DFT results

| Formula | Symmetry | System | Theory | Remark | Result |
|---|---|---|---|---|---|
| AgYSrTe2S | Cmcm | hole transport | r²SCAN + SOC | The undoped crystal's own electrons and holes change the coefficient by 10 μV/K or more up to 10¹⁸ per cm³ at 900 K, and the second set's often at heavier doping and lower temperature too. Those values hang on the gap, and on giving electrons and holes the same relaxation time. r2SCAN usually makes a gap too narrow. HSE06 gives these bands a gap of 1.39 eV | thermopower at 900 K for a doping level of 1e+18 cm⁻³ 612 μV K⁻¹; thermopower at 900 K for a doping level of 1e+19 cm⁻³ 426 μV K⁻¹; thermopower at 900 K for a doping level of 1e+20 cm⁻³ 236 μV K⁻¹; thermopower at 900 K for a doping level of 1e+21 cm⁻³ 83 μV K⁻¹ |
| K2Se2O7 | C2/c | conduction electrons | r²SCAN + SOC | - | thermopower at 900 K for a doping level of 1e+18 cm⁻³ -602 μV K⁻¹; thermopower at 900 K for a doping level of 1e+19 cm⁻³ -405 μV K⁻¹; thermopower at 900 K for a doping level of 1e+20 cm⁻³ -214 μV K⁻¹; thermopower at 900 K for a doping level of 1e+21 cm⁻³ -59 μV K⁻¹ |
| K2U2O7 | P21/c | holes | r²SCAN + SOC | - | thermopower at 900 K for a doping level of 1e+18 cm⁻³ 749 μV K⁻¹; thermopower at 900 K for a doping level of 1e+19 cm⁻³ 554 μV K⁻¹; thermopower at 900 K for a doping level of 1e+20 cm⁻³ 356 μV K⁻¹; thermopower at 900 K for a doping level of 1e+21 cm⁻³ 162 μV K⁻¹ |
| LaTaO4 | I41/a | electrons | r²SCAN + SOC | - | thermopower at 900 K for a doping level of 1e+18 cm⁻³ -828 μV K⁻¹; thermopower at 900 K for a doping level of 1e+19 cm⁻³ -629 μV K⁻¹; thermopower at 900 K for a doping level of 1e+20 cm⁻³ -431 μV K⁻¹; thermopower at 900 K for a doping level of 1e+21 cm⁻³ -231 μV K⁻¹ |
| ordered In0.25Ga0.75N | P3m1 | hole transport | r²SCAN + SOC | The undoped crystal's own electrons and holes change the coefficient by 10 μV/K or more up to 10¹⁸ per cm³ at 900 K, and the second set's often at heavier doping and lower temperature too. Those values hang on the gap, and on giving electrons and holes the same relaxation time. r2SCAN usually makes a gap too narrow. HSE06 gives these bands a gap of 1.85 eV | thermopower at 900 K for a doping level of 1e+18 cm⁻³ 660 μV K⁻¹; thermopower at 900 K for a doping level of 1e+19 cm⁻³ 525 μV K⁻¹; thermopower at 900 K for a doping level of 1e+20 cm⁻³ 327 μV K⁻¹; thermopower at 900 K for a doping level of 1e+21 cm⁻³ 131 μV K⁻¹ |
| MgNaSb | P4/nmm | hole transport | r²SCAN + SOC | - | thermopower at 900 K for a doping level of 1e+18 cm⁻³ 691 μV K⁻¹; thermopower at 900 K for a doping level of 1e+19 cm⁻³ 497 μV K⁻¹; thermopower at 900 K for a doping level of 1e+20 cm⁻³ 306 μV K⁻¹; thermopower at 900 K for a doping level of 1e+21 cm⁻³ 136 μV K⁻¹ |
| AuI | P42/ncm | electrons | HSE06 + SOC | - | thermopower at 900 K for a doping level of 1e+18 cm⁻³ -724 μV K⁻¹; thermopower at 900 K for a doping level of 1e+19 cm⁻³ -526 μV K⁻¹; thermopower at 900 K for a doping level of 1e+20 cm⁻³ -329 μV K⁻¹; thermopower at 900 K for a doping level of 1e+21 cm⁻³ -148 μV K⁻¹ |
| ordered Cd0.5Zn0.5Te | I-42d | conduction electrons | HSE06 + SOC | - | thermopower at 900 K for a doping level of 1e+18 cm⁻³ -360 μV K⁻¹; thermopower at 900 K for a doping level of 1e+19 cm⁻³ -178 μV K⁻¹; thermopower at 900 K for a doping level of 1e+20 cm⁻³ -73 μV K⁻¹ |
| V3LaO9 | C2221 | conduction electrons | r²SCAN + SOC | The electrons are so heavy that they may hop rather than move in bands, which the calculation assumes | thermopower at 900 K for a doping level of 1e+18 cm⁻³ -806 μV K⁻¹; thermopower at 900 K for a doping level of 1e+19 cm⁻³ -607 μV K⁻¹; thermopower at 900 K for a doping level of 1e+20 cm⁻³ -409 μV K⁻¹; thermopower at 900 K for a doping level of 1e+21 cm⁻³ -213 μV K⁻¹ |
| AgPtAsS2 | Cmc21 | electrons | HSE06 + SOC | - | thermopower at 900 K for a doping level of 1e+18 cm⁻³ -321 μV K⁻¹; thermopower at 900 K for a doping level of 1e+19 cm⁻³ -448 μV K⁻¹; thermopower at 900 K for a doping level of 1e+20 cm⁻³ -274 μV K⁻¹; thermopower at 900 K for a doping level of 1e+21 cm⁻³ -126 μV K⁻¹ |
| CuYCaS3 | Cmcm | conduction electrons | r²SCAN + SOC | - | thermopower at 900 K for a doping level of 1e+18 cm⁻³ -619 μV K⁻¹; thermopower at 900 K for a doping level of 1e+19 cm⁻³ -421 μV K⁻¹; thermopower at 900 K for a doping level of 1e+20 cm⁻³ -229 μV K⁻¹; thermopower at 900 K for a doping level of 1e+21 cm⁻³ -77 μV K⁻¹ |
| Zr(H2PO4)(PO4)·2H2O | P21 | electrons | HSE06 + SOC | The electrons are so heavy that they may hop rather than move in bands, which the calculation assumes | thermopower at 900 K for a doping level of 1e+18 cm⁻³ -819 μV K⁻¹; thermopower at 900 K for a doping level of 1e+19 cm⁻³ -621 μV K⁻¹; thermopower at 900 K for a doping level of 1e+20 cm⁻³ -423 μV K⁻¹; thermopower at 900 K for a doping level of 1e+21 cm⁻³ -227 μV K⁻¹ |
| InCu3BaS4 | Ama2 | hole transport | r²SCAN + SOC | The undoped crystal's own electrons and holes change the coefficient by 10 μV/K or more up to 10¹⁸ per cm³ at 900 K, and the second set's often at heavier doping and lower temperature too. Those values hang on the gap, and on giving electrons and holes the same relaxation time. r2SCAN usually makes a gap too narrow. HSE06 gives these bands a gap of 2.03 eV | thermopower at 900 K for a doping level of 1e+18 cm⁻³ 687 μV K⁻¹; thermopower at 900 K for a doping level of 1e+19 cm⁻³ 528 μV K⁻¹; thermopower at 900 K for a doping level of 1e+20 cm⁻³ 331 μV K⁻¹; thermopower at 900 K for a doping level of 1e+21 cm⁻³ 137 μV K⁻¹ |
| Ag2TeF6 | P42/mnm | conduction electrons | HSE06 + SOC | - | thermopower at 900 K for a doping level of 1e+18 cm⁻³ -779 μV K⁻¹; thermopower at 900 K for a doping level of 1e+19 cm⁻³ -581 μV K⁻¹; thermopower at 900 K for a doping level of 1e+20 cm⁻³ -382 μV K⁻¹; thermopower at 900 K for a doping level of 1e+21 cm⁻³ -183 μV K⁻¹ |
| AlGaCaSe4 | P4/nbm | hole transport | r²SCAN + SOC | - | thermopower at 900 K for a doping level of 1e+18 cm⁻³ 728 μV K⁻¹; thermopower at 900 K for a doping level of 1e+19 cm⁻³ 530 μV K⁻¹; thermopower at 900 K for a doping level of 1e+20 cm⁻³ 333 μV K⁻¹; thermopower at 900 K for a doping level of 1e+21 cm⁻³ 147 μV K⁻¹ |
| K2TiSi6O15 | P-1 | holes | r²SCAN + SOC | The holes are so heavy that they may hop rather than move in bands, which the calculation assumes | thermopower at 900 K for a doping level of 1e+18 cm⁻³ 776 μV K⁻¹; thermopower at 900 K for a doping level of 1e+19 cm⁻³ 577 μV K⁻¹; thermopower at 900 K for a doping level of 1e+20 cm⁻³ 378 μV K⁻¹; thermopower at 900 K for a doping level of 1e+21 cm⁻³ 176 μV K⁻¹ |